Computed values

## Ti3Ni4Ge4 (Immm), -1% biaxial strain in the (001) plane
vdW-DF3-opt1 results
mean density of states in a window of roughly ±0.4 eV centred on EF: 0.600 states/eV per atom
strain energy: 3.129 meV/atom
mean in-plane stress σ∥ (positive = tensile): -3.366 GPa

## GaCe (#166)
GGA-PBEsol results
crystallographic density Dx: 8.318 g/cm³
average distance from each atom to its closest neighbor: 3.037 Å
unit-cell parameter a: 3.037 Å
c-axis length: 15.74 Å
minimum distance from Ga to any other atom: 3.037 Å

## ordered CuIn0.5Al0.5O2 (#10), (100) plane strained biaxially by +0.5%
r2SCAN meta-GGA results
electron effective mass m*: 0.57 mₑ

## ordered Cd0.375Zn0.625S0.75Te0.25 (#156), (0001) plane strained biaxially by +1.6%
SevenNet-0+D3(BJ) (machine-learned potential) results
cell volume per atom: 24.1 Å³/atom

## WSnAg2O6 (#146)
CHGNet 0.3.0+D3(BJ) (machine-learned potential) results
cell volume per atom: 13.7 Å³/atom

## C12F8N4O2 (#12)
rVV10 results
remark: without LO-TO splitting
ω_max(Γ): 1649 cm-1

## Bi2AlBa7O2 (#139)
r2SCAN meta-GGA results
E_form: -1.49 eV atom⁻¹

## IrRhNi4Al6 (I4mm)
GGA-PBEsol results
mean density of states in a window of roughly ±0.4 eV centred on EF: 0.449 states/eV per atom
modulus of rigidity (Hill average): 76.54 GPa
modulus of elasticity (Hill average): 202.3 GPa
elastic modulus C11: 324.9 GPa
elastic modulus C12: 81.42 GPa
elastic modulus C13: 159.8 GPa

## WSi7C8 (#156)
PET-OMat-S (machine-learned potential) results
bulk modulus B0: 212 GPa

## BiMoTi2Zr4 (#38)
MACE-MPA-0 (machine-learned potential) results
modulus of rigidity (Hill average): 27.42 GPa
modulus of elasticity (Hill average): 75.80 GPa
Poisson's ratio νH in the Hill approximation: 0.382
polycrystalline longitudinal sound velocity: 4.312 km/s
transverse wave speed cT in a polycrystalline solid: 1.883 km/s
Debye temperature from elastic wave velocities: 231.1 K

## CrWO6 (#129), 5 GPa
GGA-PBEsol results
remark: doubtful: the cell isn't fully relaxed
cell volume per atom: 12.8 Å³/atom

## wurtzite cadmium oxide, input geometry: Cmc2_1, No. 36
r2SCAN meta-GGA results
crystallographic density Dx: 6.473 g/cm³
average distance from each atom to its closest neighbor: 2.200 Å
unit-cell parameter a: 3.665 Å
c-axis length: 5.663 Å
minimum distance from Cd to any other atom: 2.200 Å
experiment: CdO (rock-salt, Fm-3m): density 8.2 g/cm³

## ordered CdSiP0.5As1.5 (#1), P1 ordered phase, 58% dissimilar pairs
HSE06 hybrid DFT results
computed bandgap energy: 0.19 eV

## MoCdF6 (#148), (0001) plane strained biaxially by +1.6%
PET-OMat-S (machine-learned potential) results
remark: doubtful: it relaxed to a cell whose proportions differ from the given one's by over 8%
cell volume per atom: 17.2 Å³/atom

## Ni3Co3VMn (#38)
GGA-PBEsol results
cell volume per atom: 10.6 Å³/atom

## Hf4C3O (#166)
SevenNet-0 (machine-learned potential) results
elastic modulus C44: 106.5 GPa
Poisson's ratio νH in the Hill approximation: 0.294
polycrystalline longitudinal sound velocity: 5.364 km/s
transverse wave speed cT in a polycrystalline solid: 2.898 km/s
Debye temperature from elastic wave velocities: 416.6 K